HSE06 ΔSCF on r2SCAN+rVV10 geometries gives a surface N atom (bonded to 3 Al, and to C of the adsorbate; 0.2 Å above the adsorbate-free surface's top heavy atom) beside intact adsorbed hexafluoroacetylacetone (enol) on bare AlN(10-10) (coverage 1.08 per nm²) (remark: its lab check passed, but had no case like this; at best metastable, as a reacted form is lower) a core-level N 1s binding energy (from the vacuum level of the adsorbate-free surface, calibrated to one measured line) of 402.70 eV and a core-level N 1s binding-energy shift (relative to the substrate's own line) of 1.58 eV. PBEsol ΔSCF on r2SCAN+rVV10 geometries gives a surface N atom (bonded to 3 Ti, and to Al of the adsorbate; level with the adsorbate-free surface's top heavy atom) beside the adsorbed product of the step N-H* + AlMe3 → N-AlMe2* + CH4 on fully NH-covered TiN(111), with NH on the N sites that continue the bulk lattice (surface coverage 1.08 nm⁻²) (remark: its lab check passed, but had no case like this; an idealized termination; the product may have lower forms) a core-level N 1s binding energy (from the Fermi level, calibrated to one measured line) of 396.11 eV and a core-level N 1s binding-energy shift (relative to the substrate's own line) of -1.32 eV. HSE06 ΔSCF on r2SCAN+rVV10 geometries predicts that a surface N atom (bonded to 3 Si; 2.0 Å below the adsorbate-free surface's top heavy atom; N-Si 1.73 to 1.75 Å) beside intact adsorbed SiMe3(NMe2) on clean β-Si3N4(10-10) surface (surface coverage 0.76 nm⁻²) (remark: its lab check passed, but had no case like this; a bond of the surface opens) has a core-level N 1s binding energy (from the vacuum level of the adsorbate-free surface, calibrated to one measured line) of 403.02 eV and a core-level N 1s binding-energy shift (relative to the substrate's own line) of -0.57 eV. HSE06 ΔSCF on r2SCAN+rVV10 geometries predicts that a surface N atom (bonded to 3 Ga, and to O of the adsorbate; 0.2 Å below the adsorbate-free surface's top heavy atom) beside adsorbed atomic O on clean (10-10) surface of GaN (surface coverage 1.01 nm⁻²) (remark: its lab check passed, but had no case like this) has a core-level N 1s binding energy (from the vacuum level of the adsorbate-free surface, calibrated to one measured line) of 402.65 eV and a core-level N 1s binding-energy shift (relative to the substrate's own line) of 0.86 eV. HSE06 ΔSCF on r2SCAN+rVV10 geometries predicts that an N atom (bonded to 2 C and Hf; one of 2 alike) of intact adsorbed HfCp(NMe2)3 on hydroxylated monoclinic HfO2(001), with 7.6 bridging OH per nm² (coverage 0.95 per nm²) (remark: its lab check passed, but had no case like this; partly dissociated, with a bond stretched by over 18%; at best metastable, as a reacted form is lower) has a core-level N 1s binding energy (from the vacuum level of the adsorbate-free surface, calibrated to one measured line) of 402.49 eV. PBEsol ΔSCF on r2SCAN+rVV10 geometries gives an N atom (bonded to 2 C and W, and to Al of the surface) of intact adsorbed W(NtBu)2(NMe2)2 on am-Al2O3 with a surface OH concentration of 7.2 per nm² (surface coverage 0.45 nm⁻²) (remark: its lab check passed, but had no case like this; one small patch, and a learned potential made the glass; the surface is metastable, as it has a lower form; at best metastable, as a reacted form is lower) a core-level N 1s binding energy (from the vacuum level of the adsorbate-free surface, calibrated to one measured line) of 403.70 eV. r2SCAN ΔSCF on r2SCAN+rVV10 geometries predicts that an N atom (in C6H20N4Ta; bonded to 2 C and Ta; accepting an H bond from O) of the adsorbed product of the step O-Ta(NMe2)4* + NH3 → O-Ta(NH2)(NMe2)3* + HNMe2 (earlier: Ta(NMe2)5 binds at O-H and loses NMe2 as HNMe2) on low-cristobalite SiO2 (101) facet terminated by single silanols at 4.9/nm² (surface coverage 0.61 nm⁻²) (remark: its lab check passed, but had no case like this; the product may have lower forms) has a core-level N 1s binding energy (from the vacuum level of the adsorbate-free surface, calibrated to one measured line) of 404.17 eV. RPBE ΔSCF on r2SCAN+rVV10 geometries predicts that an N atom (in C2H5N; bonded to 2 C, and to Cu of the surface) of the adsorbed product of the step NMe2* → MeN=CH2* + H* (earlier: NMe2 is adsorbed alone) on Cu(111) (clean surface) (surface coverage 1.14 nm⁻²) (remark: its lab check passed, but had no case like this; the product may have lower forms) has a core-level N 1s binding energy (from the Fermi level, calibrated to one measured line) of 399.00 eV.